First-principles data

harmonic transition-state theory on optB88-vdW//rev-vdW-DF2 run on the reaction COH* → CO* + H* on Si-terminated ZrSi2(021) (axes c < a < b) (remark: the same calculation in rev-vdW-DF2 missed its lab check on barriers) finished: log10(k1/s⁻¹), forward step, T = 200 °C = 8.7, log10(k1/s⁻¹), forward step, T = 300 °C = 9.3, log10(k1/s⁻¹), forward step, T = 400 °C = 9.8, common logarithm of the rate constant of the back reaction in s⁻¹ per site, at 300 °C and unit coverages = 0.1
r2SCAN+rVV10 run on bare α-quartz SiO2(0001), closed by siloxane bridges, Cl atom (in Cl3Hf; bonded to Hf; Cl-Hf 2.37 Å) of the adsorbed product of the step HfCl4 → HfCl3* + Cl*, coverage 0.70 per nm² (remark: the product may have lower forms) finished: vertical position with respect to the top non-H surface atom prior to adsorption = 2.7 angstrom
PBEsol ΔSCF on HSE06 geometries run on Al0.25Ga0.75N capped with Si3N4 on its polar surfaces, N atom (bonded to 1 Al at 1.89 Å and 3 Ga at 1.93 to 1.98 Å; 3.9 Å from the defect's centre; 1.4 Å into the Al0.25Ga0.75N from the interface at the metal face (0001) of Al0.25Ga0.75N) at interstitial H (charge -1; 2.6 Å into the Al0.25Ga0.75N from the interface at the metal face (0001) of Al0.25Ga0.75N) in a stack (remark: atoms' shifts narrowly missed their lab check; one small model of the interface) finished: shift in the nitrogen 1s core-electron binding energy from its mean inside the pristine Al0.25Ga0.75N = -0.45 eV, initial-state component of the N 1s binding-energy shift, referenced to the average peak position inside the pristine Al0.25Ga0.75N = -0.49 eV, core-hole relaxation part of the N 1s chemical shift with respect to the mean line inside the defect-free Al0.25Ga0.75N = 0.04 eV
r2SCAN+rVV10 run on Si(100)-(2×1) with the dangling bond of each dimer atom saturated by H, band of the bend of SiH bonded to three Si (4 modes per cell) at the reacting site after the step Si-H* + Si(nPr)Cl3 → Si-Si(nPr)Cl2* + HCl, supercell cross-section 1.2 nm² (remark: not checked against measurements; the product may have lower forms) finished: infrared intensity I⊥ (per cell, field perpendicular to the surface plane) = 0.3 km/mol
HISS run on MgO, rhenium-on-magnesium substitution (Re_Mg), N↑ − N↓ equivalent to 2 μB at q = +1 and 1 μB at q = 0 (remark: the carrier changes its orbital on the way; such barriers missed their lab check, and real ones can be far lower) finished: nonradiative electron capture barrier in the Marcus approximation, charge state +1 before capture = 0.29 eV
r2SCAN meta-GGA run on amorphous In-Ga-Zn-O (In:Ga:Zn = 3:1:1), O atom (bonded to 2 In, 1 Ga and 1 Zn; 3.71 Å from the defect) at interstitial H (charge -1; as a hydroxyl; nearest metals Zn at 2.4 Å, Zn at 2.7 Å, In at 2.7 Å, In at 2.9 Å and In at 2.9 Å) (remark: such values missed their lab check; a learned potential made the glass; metals trap two of the electrons, and in HSE06 such forms are almost never as stable as charge +1; includes a lasting rearrangement of the glass) finished: nuclear quadrupole coupling constant C_Q of ¹⁷O = 2.56 MHz, quadrupole asymmetry parameter η = 0.15
rev-vdW-DF2//r2SCAN+rVV10 run on clean (110) face of AlSb, reaction PH3(g) → PH2* + H* (dissociative adsorption; PH2 goes to the Al atom and H to the Sb atom) at two bonded surface atoms (bare Al and bare Sb), periodic surface cell, 1.61 nm² (remark: not checked against measurements) finished: pre-reaction adsorption energy, negative when bound = -0.85 eV, reaction energy ΔE, separated reactants → product = -0.15 eV, E_rxn at the most stable site found (product vs. separated reactants) = -0.45 eV
DFT-LDA run on Pca2₁ Hf0.5Zr0.5O2 with 6.25% Sr on cation sites, compensated by vacancies on 3.12% of O sites, (001) epitaxial film, biaxial strain of +2%, alloy modelled by one Hf15Zr15Sr2O62 SQS, spatially uniform switching by oxygen transit through the metal planes, via Pbcm (remark: the same calculation in r2SCAN+rVV10 missed its lab check; real films switch at far lower fields) finished: intrinsic coercive field from the maximum slope of the switching path, forward = 16.8 MV/cm, intrinsic coercive field from max. dE/dP along the path, backward switching = 16.9 MV/cm
r2SCAN meta-GGA run on melt-quenched amorphous InGaZnO4 (quench rate 270 K/ps), O atom (bonded to 1 In, 1 Ga and 2 Zn; 2.81 Å from the defect) at two interstitial H from a split H2 (charge 0; as one H on metal and a hydroxyl; the metals nearest to either H are Zn at 1.7 Å, In at 2.1 Å, Zn at 2.5 Å, Zn at 2.5 Å and In at 2.7 Å) (remark: such values missed their lab check; a learned potential made the glass) finished: nuclear quadrupole coupling constant C_Q of ¹⁷O = 5.58 MHz, quadrupole asymmetry parameter η = 0.77
rev-vdW-DF2 run on the reaction CH3OH* → CH2OH* + H* on Mo(110) precovered with 8.9 Cl per nm², 1.12 nm² cell (remark: this method missed its lab check on clean surfaces' barriers; the layer rearranges into a higher form than its reference, and a lower one may exist; it binds differently on the clean surface) finished: TS energy shift, covered minus clean surface, gas-referenced = 1.47 eV
r2SCAN on HSE06 geometries run on zinc-blende SiGe [F-43m], Ga on Si's site next to interstitial H, an ordered alloy, charge -1, spin 1/2, about Cs symmetry, nucleus: Ge with 4 Si at 2.39 to 2.40 Å, 5.8 Å from the atom with the most spin, mean of 2 alike (remark: this charge is never the stable one; probably depends on the cell's size) finished: N↑ − N↓ in the atom's Voronoi cell = 0.010 electrons
LAK ΔSCF on r2SCAN geometries run on amorphous In-Zn oxide (In:Zn = 1:2), Zn atom (with a share of the trapped electrons; neighbours O at 2.03, 2.09 and 2.11 Å; nearest metal Zn at 2.42 Å; 4.84 Å from the defect) at an O vacancy holding one H (charge -1; as H on metal; the missing O was bonded to 3 In and 2 Zn; nearest metals In at 1.8 Å, Zn at 2.1 Å, In at 2.3 Å, In at 2.8 Å and Zn at 2.9 Å) (remark: not checked against measurements; a learned potential made the glass; it may ionize in a larger cell; metals trap two of the electrons, and in HSE06 such forms are almost never as stable as charge +1; without the cell's charged background, about 0.2 eV higher per unit of positive charge) finished: Zn 2p core-level shift (CLS) from the mean Zn binding energy in the pristine film = 0.05 eV